Simulation summary

Q: What does rev-vdW-DF2 on r2SCAN+rVV10 geometries give for one Cd adatom on free-standing graphene with an alternating N,O rim-substituted divacancy (4 substituted sites) (remark: the same calculation in r2SCAN+rVV10 missed its lab check; may not be converged)?
A: The E$_{bind}$ at the most favourable binding site, free-atom reference, positive when bound is -0.30 eV, the transition-state energy for penetration relative to the free atom is 1.63 eV, the energy at the most stable site relative to an adatom on the pristine sheet is 0.44 eV and the transition-state energy for passing through the sheet, relative to an adatom on the pristine sheet is 1.77 eV.

Q: What does DFT-HSE06 give for Cd$_\text{Zn}$ in cubic ZnS (chemical potentials referenced to the elemental phases) (remark: not checked against measurements)?
A: The formation energy for E$_F$ in the middle of the band gap is 0.65 eV, the stable charge state q at midgap E$_F$ is 0.00 e and the charge-state 0 formation energy (E$_F$ at the VB maximum) is 0.65 eV.

Task: estimate the r2SCAN + Landauer transport result for Ag substituting for Al at the Σ5 (310)[001] symmetric tilt grain boundary in θ-CuAl2 (2.2 solute atoms per nm²) (remark: this method missed its lab check on pure metals' clean boundaries; may include another fault beside the boundary; may not be converged).
Answer: excess specific resistance relative to the clean boundary 0.117 fΩ m², RA product 0.619 fΩ m², average reflection probability R 36.4 % and area-normalized Landauer conductance 0.5882 ×10¹⁵ S/m²

Q: What does DFT-r2SCAN give for the Hf$_\text{In}$–V$_\text{Ga}$ pair in InGaZnO$_4$ (indium gallium zinc oxide) [#10] (cation-ordered structure, In site coordinated by 6 O, average distance 2.19 Å, total magnetic moment 2 μB for q = 0 and 1 μB for q = -1) (remark: one charge is never the lowest (negative U); such values missed their lab check)?
A: The energy released on relaxing charge state 0 from the equilibrium geometry of charge state -1 to its own is 0.42 eV, the Huang–Rhys factor S for relaxation in charge state 0 from the geometry of charge state -1 is 11, the effective vibrational quantum ħΩ at charge 0 along the generalized coordinate Q between charge states 0 and -1 is 21 meV, the energy released on relaxing charge state -1 from the equilibrium geometry of charge state 0 to its own is 0.46 eV, the Huang–Rhys factor S for relaxation in charge state -1 from the geometry of charge state 0 is 13 and the effective vibrational quantum ħΩ at charge -1 along the generalized coordinate Q between charge states 0 and -1 is 21 meV.

Q: What does ωB97M-V//ωB97X-D3(BJ) give for gaseous Cr(CO)5(NCMe) (name: (acetonitrile)pentacarbonylchromium)?
A: The C 2p character of the excess-electron orbital in the fragmented anion is 40 %, the Cr 3d character of the excess-electron orbital in the fragmented anion is 30 %, the O 2p character of the excess-electron orbital in the fragmented anion is 19 %, the portion of the attached electron's MO in the fragmented anion not spanned by the occupied free-atom shells is 5 % and the root-mean-square radius of the orbital occupied by the excess electron in the dissociated anion is 2.0 Å.

Task: estimate the rev-vdW-DF2//r2SCAN+rVV10 result for the reaction InCl(g) → InCl* (adsorption of a growth species) on bare GaAs (001) slab with a c(4×4)β surface reconstruction (slab model with a 1.28 nm² lateral cell) (remark: not checked against measurements; a bond of the slab itself opens).
Answer: ΔE$_{ads}$ (negative when energetically favorable) -0.54 eV

Q: What does DFT-r2SCAN give for an extra Hf atom in amorphous Ni60Nb40 (relaxed from the largest voids, mean over sites) (remark: this method missed its lab check; a learned potential made the glass; single hops understate the barrier to diffusion)?
A: The min E$_m$ (single hop) is 1.87 eV.

Task: estimate the TASK on r2SCAN geometries result for cubic SiC (3C, F-43m) with 6.25% of the silicon atoms replaced by titanium (3.0×10²¹ cm⁻³) (periodically doped with neutral impurities, r2SCAN cell parameters from before doping, excluding SOC) (remark: not checked against measurements).
Answer: conduction band velocity renormalization v/v$_{undoped}$ at the nominal Fermi level for one electron per dopant (corrected for Brillouin-zone folding) 0.75, fraction of spectral weight remaining in the unfolded conduction band at the one-electron-per-dopant filling level 62 %, Ti character of the CB (at E$_F$ for 1 e⁻ per dopant) 42 % and contribution of the replaced host atom to the conduction band before doping, at the Fermi level for one electron per dopant 4.7 %

Q: What does DFT-r2SCAN give for the Hf$_\text{Al}$–Y$_\text{Al}$ pair in corundum (Al$_2$O$_3$) (charge state -1) (remark: such values missed their lab check)?
A: The initial-state O 1s core-level binding energy shift relative to the pristine crystal for an atom 1.4 Å from the defect center is -0.77 eV, the initial-state O 1s core-level binding energy shift relative to the pristine crystal for an atom 2.2 Å from the defect center is -0.74 eV, the initial-state O 1s core-level binding energy shift relative to the pristine crystal for an atom 2.4 Å from the defect center is -1.47 eV, the initial-state O 1s core-level binding energy shift relative to the pristine crystal for an atom 2.6 Å from the defect center is -1.00 eV, the initial-state O 1s core-level binding energy shift relative to the pristine crystal for an atom 2.8 Å from the defect center is -0.57 eV and the initial-state O 1s core-level binding energy shift relative to the pristine crystal for an atom 2.9 Å from the defect center is -0.44 eV.

Q: What does r2SCAN+rVV10 give for a freestanding Ga$_2$O$_3$ membrane with (100) faces and 6 cation layers, taken from the β polymorph (C2/m) (indexed on a 12.2 × 3.0 × 5.8 Å cell, 2×1 cell, bare, doped with 1 Sn for Ga and 1 N for O per 35 Å² cell, dopants in the second cation layer) (remark: not checked against measurements)?
A: The mean effective coordination number (ECoN) of Sn is 5.9, the mean Sn bond distance is 2.069 Å, the average atoms-in-molecules (AIM) charge on tin is 2.50 e, the average cation coordination of N is 4, the mean N bond distance is 1.960 Å and the average atoms-in-molecules (AIM) charge on nitrogen is -1.59 e.

Task: estimate the optB86b-vdW on r2SCAN geometries result for Pt dissolved in ScAl intermetallic [#221] (rich limits from the elemental reference phases or the onset of spontaneous vacancy formation, neglecting secondary compound phases) (remark: the same calculation in r2SCAN missed its lab check; this route is in doubt).
Answer: Sc-rich equilibrium activation enthalpy of diffusion via V_Al, with its most stable site as the zero of energy 2.73 eV and equilibrium E$_a$ for Al-vacancy-assisted diffusion from the ground-state site, Al-rich 4.01 eV

Task: estimate the RPBE result for the O$_\text{i}$–V$_\text{Al}$ pair in Ni$_2$Al$_3$ intermetallic [#164] (Al(2d) vacancy) (remark: not checked against measurements; a lower pair with a displaced host atom isn't counted; only metastable, as the same atoms are lower as a pair).
Answer: ΔE$_f$ relative to the most stable O site (Ni-rich limit set by E$_f$ = 0 for a native defect) 2.03 eV, ΔE$_f$ relative to the most stable O site (Al-rich limit set by E$_f$ = 0 for a native defect) 3.30 eV and defect formation energy relative to the lowest-energy O site, with chemical potentials halfway between their extremes 2.56 eV

Q: What does r2SCAN+rVV10 give for a bilayer of WSiGeN4 (N-Si-N-W-N-Ge-N from the bottom) on MoSi2N4 in AbBcBbA AcCbCcA stacking (sites lettered from the bottom, anions in capitals, strained to a common lattice) (remark: not checked against measurements)?
A: The relative energy with respect to AbBcBbA BaAcAaB stacking is 86.27 meV per unit cell, the interlayer spacing d (between the facing atomic planes) is 3.487 Å and the dipole potential step (upper vacuum relative to lower vacuum) is -556.5 mV.

Q: What does HSE06 on r2SCAN geometries give for a Ga atom (bonded to 5 O; 2.38 Å from the defect) at interstitial H (charge +1; as a hydroxyl; nearest metals Ga at 2.4 Å, Ga at 2.5 Å, In at 2.7 Å, Ga at 2.9 Å and Ga at 3.0 Å) in amorphous multicomponent oxide with In, Ga and Zn cations in a mole ratio of 2:3:1 (remark: such values missed their lab check; a learned potential made the glass)?
A: The ⁷¹Ga quadrupole coupling C_Q (eQV_zz/h) is -8.4 MHz.

Q: What does transition-state theory on PBEsol give for P_1 on Rh(110) (remark: the same calculation in r2SCAN+rVV10 missed its lab check on barriers)?
A: The Γ$_{hop}$ per path in the easiest direction at 25 °C is 8.6e+06 s⁻¹, the Γ$_{hop}$ per path in the easiest direction at 100 °C is 1.1e+08 s⁻¹, the Γ$_{hop}$ per path in the easiest direction at 250 °C is 2e+09 s⁻¹ and the Γ$_{hop}$ per path in the easiest direction at 400 °C is 9.8e+09 s⁻¹.

Task: estimate the DFT-r2SCAN result for a Zn atom (with a share of the trapped electrons; neighbours O at 1.92, 2.03 and 2.09 Å; nearest metal Zn at 2.58 Å; 1.6 Å from the defect) at an O vacancy (charge 0; the missing O was bonded to 3 In and 2 Zn; nearest metals Zn at 1.6 Å, In at 1.9 Å, In at 2.4 Å, Zn at 2.4 Å and In at 2.7 Å) in amorphous In-Zn-O with In:Zn = 1:2 (remark: a learned potential made the glass; includes a lasting rearrangement of the glass).
Answer: additional s electron count in the atom's sphere compared with its defect-free value 0.07

Task: estimate the rev-vdW-DF2 result for the reaction MoCl5(g) + 5/8 Si2H6(g) → Mo(s) + 5/4 SiCl4(g) + 15/8 H2(g) (remark: this method missed its lab check, putting depositions too far uphill).
Answer: electronic energy change of the reaction, ΔE -3.35 eV, ΔG$_{rxn}$ (200 °C, each gas at 1 bar) -3.98 eV, ΔG$_{rxn}$ (300 °C, each gas at 1 bar) -4.10 eV and ΔG$_{rxn}$ (400 °C, each gas at 1 bar) -4.22 eV

Task: estimate the rev-vdW-DF2 result for atomic hydrogen adsorbed on the Al-terminated (100) surface of RuAl with 5.6 preadsorbed chlorine atoms per nm² (slab area 1.07 × 10⁻¹⁴ cm² per cell) (remark: this method missed its lab check on clean surfaces; the search may have missed a lower arrangement of the layer).
Answer: formation energy E$_f$ with respect to gaseous H$_2$ -0.34 eV and adsorption energy difference from the bare surface (positive if weaker) -0.15 eV

Task: estimate the PBEsol on r2SCAN geometries result for In diffusion by exchange with a vacancy in Ta$_2$N (tantalum nitride) [#162] (substitutional on the Ta site, paired with V_Ta) (remark: not checked against measurements; activation energies built on it missed their lab check).
Answer: activation energy for migration within the (001) plane 3.98 eV, E$_m$ (3D), upper bound 4.43 eV and energy of the highest solute–vacancy exchange transition state above the lowest-energy solute–vacancy pair 0.94 eV

Task: estimate the LAK on r2SCAN geometries result for a Zn atom (bonded to 4 O; 2.31 Å from the defect) at an O vacancy holding two H (charge +2; as one H on metal and a hydroxyl; the missing O was bonded to 3 In and 1 Zn; nearest metals In at 2.1 Å, In at 2.3 Å, Zn at 2.3 Å, In at 2.6 Å and Ga at 3.3 Å) in amorphous multicomponent oxide with In, Ga and Zn cations in a mole ratio of 4:1:1 (remark: such values missed their lab check; a learned potential made the glass).
Answer: C_Q(⁶⁷Zn) 47.6 MHz

Q: What does r2SCAN with a full core hole give for an O atom (of a hydroxyl; neighbours Zn at 2.02 Å (which has 4 O), Zn at 2.04 Å (4 O), Zn at 2.20 Å (5 O); H at 0.972 Å; 0.97 Å from the defect) at interstitial H (charge +1; as a hydroxyl; nearest metals Zn at 2.4 Å, Zn at 2.4 Å, Zn at 2.6 Å, Zn at 2.7 Å and Zn at 2.7 Å) in amorphous In-Zn-O with In:Zn = 1:5 (1 eV line broadening, absolute energy scale set by the measured peak of ZnO) (remark: not checked against measurements; a learned potential made the glass)?
A: The oxygen K-shell absorption cross-section σ at the spectrum's only peak is 1.50 Mb.

Q: What does ωB97M-V/SMD//B3LYP-D4 give for Ge–Ge bond oxidation in Ge(OH)F$_2$-GeH$_3$ (a germanium cluster model) by H$_2$O$_2$ in aqueous solution (stepwise oxidative pathway, 1 M etchant, 3 added explicit waters) (remark: this method missed its lab check)?
A: The electronic energy change on forming the reactant complex from the isolated reactants is -34.0 kJ mol⁻¹, the electronic energy of the first transition state relative to the separated reactants (Ge-O forms, Ge-Ge breaks and 2 H transfers) is 23.5 kJ/mol, the electronic energy of the first intermediate relative to the separated reactants (with the bond broken and nothing in its place) is -29.0 kJ/mol, the E$_{el}$(TS2, H transfer) − E$_{el}$(separated reactants) is -29.9 kJ mol⁻¹, the electronic energy of the second intermediate relative to the separated reactants (with the bond broken and nothing in its place) is -34.4 kJ/mol and the electronic energy of the third transition state relative to the separated reactants (Ge-O forms, O-O breaks and 3 H transfers) is 70.2 kJ/mol.

Task: estimate the rev-vdW-DF2 result for Mo(PF$_3$)$_6$(gas) + Si$_2$Cl$_6$(gas) + 3 H$_2$(gas) → MoSi$_2$(solid) + 6 PF$_3$(gas) + 6 HCl(gas) (remark: this method missed its lab check, putting depositions too far uphill).
Answer: ΔG$_{rxn}$ (200 °C, each gas at 1 bar) 0.13 eV, ΔG$_{rxn}$ (300 °C, each gas at 1 bar) -1.00 eV and ΔG$_{rxn}$ (400 °C, each gas at 1 bar) -2.10 eV

Task: estimate the r2SCAN+rVV10 result for the band of the N-C stretch of CH3 bonded to N (mixed with the C-C stretch of CH3 bonded to C; the lower in wavenumber of 2 such; 3 modes per cell) at the reacting site after the step Ge-H* + Hf(NEtMe)4 → Ge-Hf(NEtMe)3* + HNEtMe on H-terminated Ge(100)-(2×1) (one H per dimer atom) (computational cell 1.3 nm² in area) (remark: the product may have lower forms).
Answer: minimum harmonic wavenumber among the band's modes 992 cm-1, harmonic wavenumber of the highest mode in the band 1031 cm-1, ν̃_harm (E ⊥ surface) 994 cm-1 and IR frequency in the harmonic approximation, with the E-field along the surface 1019 cm-1

Q: What does r2SCAN+rVV10 give for the ligand transfer F* + Htfac → tfac* + HF (tfac = trifluoroacetylacetonate), which hands tfac to a top Zn atom (originally bonded to 4 F and 1 O) on surface-fluorinated wurtzite ZnO(10$\bar{1}$0), θ(F) = 11.9 nm⁻² (periodic surface cell, 1.34 nm² in area) (remark: the surface is metastable, as it has a lower form)?
A: The ZPE correction to E$_a$ (from the adsorbed state) is -0.05 eV, the ZPVE correction to the saddle-point energy relative to isolated reactants is -0.04 eV, the ZPE correction to E$_{ads}$ before reaction is 0.01 eV and the ΔE$_{ZPE}$ for the reaction, from isolated reactants to isolated products is -0.11 eV.

Q: What does PBE0-D3(BJ)/SMD//B3LYP-D4 give for the wet-etch reaction in which aqueous F⁻ breaks the Si-Si bond of silicon modeled as a SiH(SiH$_3$)$_2$-SiH$_3$ cluster (associative pathway, 4 additional explicit waters, etchant concentration 1 mol/L) (remark: this method missed its lab check)?
A: The ΔG of the product complex vs. separated reactants (25 °C) is 8.6 kJ mol⁻¹.

Task: estimate the DFT-HSE06 result for Ag$_\text{Pb}$ in PbZrO$_3$ (lead zirconium oxide) [#55] (4h lattice site, first shell of 8 O atoms, mean neighbour separation 2.73 Å) (remark: less sure for a partly filled d or f shell; a charge may not be stable; the host's gap is unsure).
Answer: (-1/-3) defect level below the bottom of the conduction band 0.25 eV

Task: estimate the DFT-r2SCAN result for the C$_\text{Si}$–O$_\text{C}$ pair in 4H-SiC (4H polytype, charge +1, Cs symmetry, local vibrational mode: the 2nd highest of 3, mostly of atoms other than the defect's C and O, in a phonon gap) (remark: its lab check passed, but had no case like this).
Answer: harmonic frequency ω 705 cm-1

Q: What does DFT-HSE06 give for C on O's site next to Sr on Zr's site in monoclinic ZrO2 [P21/c] (charge +1, spin 1/2, on the O site with 3 Zr at a mean 2.09 Å, about C1 symmetry, nucleus: C with 2 O at 1.35 to 1.44 Å, 3 Zr at 2.43 to 2.77 Å and 1 Sr at 2.54 Å, part of the defect and with the most spin) (remark: this charge is never the stable one)?
A: The A$_{iso}$(¹³C) is 102 MHz, the ¹³C anisotropic hyperfine parameter b (A∥ = a + 2b) is 58.6 MHz, the Voronoi spin population of the atom is 0.560 electrons, the s contribution to the site's PAW-sphere spin magnetisation is 0.024 electrons and the N$_p$↑ − N$_p$↓ in the atom's PAW sphere is 0.291 electrons.

Task: estimate the r2SCAN+rVV10 result for reconstructed SrO-terminated tetragonal SrTiO$_3$(001) after hydroxylation, with bridging OH on two Sr and lattice OH, in which 1.7 OH per nm² have been replaced by F (periodic surface cell, 1.21 nm² in area) (remark: from a provisional projection).
Answer: arithmetic mean of the F-Sr ICOHP over added F atoms bonded to 2 Sr -0.95 eV and mean fluorine–strontium bond order (ICOBI) for added fluorine bound to 2 Sr 0.11

Task: estimate the DFT-r2SCAN result for an O atom (bonded to 2 Ga and 1 Zn; 2.96 Å from the defect) at an O vacancy holding one H (charge -1; as H on metal; the missing O was bonded to 1 Ga and 2 Zn; nearest metals Ga at 1.7 Å, Zn at 2.0 Å, Zn at 2.3 Å, Zn at 2.8 Å and Ga at 3.6 Å) in amorphous Ga-Zn oxide (Ga:Zn = 1:1) (remark: such values missed their lab check; a learned potential made the glass; it may ionize in a larger cell; metals trap two of the electrons).
Answer: ¹⁷O quadrupole coupling constant (C_Q) 4.75 MHz and EFG asymmetry parameter η 0.55

Task: estimate the PBEsol on HSE06 geometries result for the B$_\text{Si}$–Ni$_\text{i}$ pair in diamond cubic Si [#227] (charge 0, spin 1/2, about Cs symmetry, nucleus: Si with 4 Si at 2.36 to 2.40 Å and 1 Ni at 2.77 Å, 2.77 Å from the atom with the most spin) (remark: another electronic state than HSE06's; the isotropic part lacks core polarization).
Answer: isotropic part of the ²⁹Si hyperfine tensor -0.53 MHz and axial spin-dipolar term b of the ²⁹Si A-tensor (A∥ = a$_{iso}$ + 2b) 0.65 MHz